Cu3AuIn4Te8 in P1
functional: HSE06 with spin-orbit coupling where it matters, averaged at 300 K, over all directions
avg. m<sub>h</sub>* at the HSE06 level: 0.42 m0

CuLaSe<sub>2</sub> in No. 14
functional: HSE06 with spin-orbit coupling where it matters, averaged at 300 K, over all directions
avg. m<sub>h</sub>* at the HSE06 level: 0.44 m0

ordered CuGaTe<sub>1.5</sub>Se<sub>0.5</sub> in No. 5
functional: HSE06 with spin-orbit coupling where it matters, averaged at 300 K, over all directions
avg. m<sub>h</sub>* at the HSE06 level: 0.44 m0

OsSbTe in No. 14
functional: HSE06 with spin-orbit coupling where it matters, averaged at 300 K, over all directions
avg. m<sub>h</sub>* at the HSE06 level: 1.14 m0

DyWB4 in Pbam
functional: HSE06 with spin-orbit coupling where it matters, averaged at 300 K, over all directions
remark: without spin-orbit coupling
avg. m<sub>h</sub>* at the HSE06 level: 0.37 m0

ordered Mg<sub>0.25</sub>Hg<sub>0.25</sub>Zn<sub>0.5</sub>Se in No. 121
functional: HSE06 with spin-orbit coupling where it matters, averaged at 300 K, over all directions
avg. m<sub>h</sub>* at the HSE06 level: 0.74 m0

CdBaP in No. 12
functional: HSE06 with spin-orbit coupling where it matters, averaged at 300 K, over all directions
avg. m<sub>h</sub>* at the HSE06 level: 1.41 m0

ordered Ga<sub>0.5</sub>Al<sub>0.5</sub>P in No. 115
functional: HSE06 with spin-orbit coupling where it matters, averaged at 300 K, over all directions
avg. m<sub>h</sub>* at the HSE06 level: 0.59 m0

SnHgAg<sub>2</sub>SeS<sub>3</sub> in No. 8
functional: HSE06 with spin-orbit coupling where it matters, averaged at 300 K, over all directions
avg. m<sub>h</sub>* at the HSE06 level: 0.63 m0

LuPrSe<sub>3</sub> in No. 62
functional: HSE06 with spin-orbit coupling where it matters, averaged at 300 K, over all directions
remark: without spin-orbit coupling
avg. m<sub>h</sub>* at the HSE06 level: 0.57 m0

AgSbSe in No. 62
functional: HSE06 with spin-orbit coupling where it matters, averaged at 300 K, over all directions
avg. m<sub>h</sub>* at the HSE06 level: 0.35 m0

chalcopyrite-type SnZnP<sub>2</sub>
functional: HSE06 with spin-orbit coupling where it matters, averaged at 300 K, over all directions
avg. m<sub>h</sub>* at the HSE06 level: 0.48 m0